Simulation summary

F<sub>3</sub>O<sub>4</sub>SbSn<sub>3</sub> (R3, rhombohedral) was studied in EV93 (remark: doubtful), where its conduction-band effective mass equals 2.52 mₑ.